Formula & Case & Method & Remark & Energy of the up-polarized state relative to the down-polarized state [J m⁻²] \\
\hline
a shorted capacitor of polar (Pca21) Hf0.5Zr0.5O2 (111) between Ru(0001) electrodes & 6 cation planes thick, ordered alloy, hcp Ru strained to fit the film, abrupt single-domain model, polarization counted from cubic fluorite, with 1/2 O added for each outermost cation at its top interface & PBEsol with a finer k-mesh on r2SCAN+rVV10 geometries & not checked against measurements & -0.49 \\
a shorted capacitor of wurtzite Al0.67Sc0.33N (0001) between Al(111) electrodes & 8 cation planes thick, ordered alloy with zigzag chains of the rarer cation, fcc Al strained to fit the film, abrupt single-domain model, with 1 N added for each outermost cation at its top interface & LDA on r2SCAN+rVV10 geometries & not checked against measurements; an electrode reconstructed & 0.69 \\